DFT results

AuCdTi$_2$ [P2$_1$/m, No. 11], superlattice, 4/4 stacking / r²SCAN / Au–neighbour distance averaged over the 14 closest atoms: 3.015 Å / Cd–neighbour distance averaged over the 14 closest atoms: 3.080 Å